MACE-MPA-0+D3(BJ) (machine-learned potential) gives ScAs3Se4Te2 [Cm] a K0 of 22 GPa.
r2SCAN meta-GGA gives GaNi3Ba2 [#25] a K0 of 55 GPa.
PET-OMAD-S (machine-learned potential) gives In4CdSb4S [#160] a K0 of 41 GPa.
DFT (PBEsol) predicts that K2Cs2H3Br [#47] has a K0 of 12 GPa.
DFT (PBEsol) predicts that BeK2Rb2AsP [#160] has a K0 of 17 GPa.
HSE06 hybrid DFT predicts that Zr2Rh6B [Fm-3m] has a K0 of 245 GPa.
DFT (PBEsol) gives AlMo [#129] a K0 of 177 GPa.
HSE06 hybrid DFT predicts that Ca5Sb2OTe [#123] has a K0 of 48 GPa.
SevenNet-l3i5 (machine-learned potential) gives Mg4S2SeTe [#121] a K0 of 44 GPa.
DFT (PBEsol) predicts that Hg3BeS4 [#215] has a K0 of 68 GPa.
PET-OMAD-S (machine-learned potential) predicts that Mg2Hg2Sr3P4 [#164] has a K0 of 52 GPa.
SevenNet-l3i5+D3(BJ) (machine-learned potential) gives CdGeTeO6 [#149] a K0 of 119 GPa.
PET-OMAD-S (machine-learned potential) predicts that CdBeGe2P4 [#82] has a K0 of 80 GPa.
GFN1-xTB (tight binding) gives Pb4Se2TeS [#8] a K0 of 81 GPa.
DFT (PBEsol) gives AlCsSbH [#160] a K0 of 28 GPa.
PET-OMat-S (machine-learned potential) gives AlMoO4 [#65] (remark: doubtful: it relaxed to a cell whose proportions differ from the given one's by over 8%) a K0 of 212 GPa.
DFT (PBEsol) gives Al5In2P3Sb4 [#160] a K0 of 59 GPa.
DFT-LDA predicts that PbBaCl4 [#123] has a K0 of 44 GPa.
DFT (PBEsol) gives Nb3TiC2N2 [#123] a K0 of 318 GPa.
DFT (PBEsol) predicts that Ag5H3F2 [#12] has a K0 of 93 GPa.
SevenNet-0 (machine-learned potential) gives NiMoGe [#187] a K0 of 225 GPa.
DFT (PBEsol) gives Lu2BaO4 [#227] a K0 of 119 GPa.
PET-MAD-S 1.6 (machine-learned potential) predicts that LaPdSn2Si [I4mm] has a K0 of 78 GPa.
HSE06 hybrid DFT predicts that ordered BaZn0.5Cd0.5 [#123] has a K0 of 20 GPa.
DFT (PBEsol) predicts that Hg3Cd4MgS8 [#156] has a K0 of 60 GPa.
rVV10 predicts that TiCu2Br6 [#148] has a K0 of 22 GPa.
HSE06 hybrid DFT gives Al2Co2Ge [#164] a K0 of 170 GPa.
DFT (PBEsol) gives Cu4IrTi [#216] a K0 of 206 GPa.
DFT (PBEsol) gives Zn2AlNO2 [Cmc21] a K0 of 158 GPa.
rVV10 gives Pb2CaI6 [#12] a K0 of 17 GPa.
DFT (PBEsol) gives Mo2Hf2C3N [#47] a K0 of 281 GPa.
PET-OMat-S (machine-learned potential) gives Al5Rh3 [#99] a K0 of 120 GPa.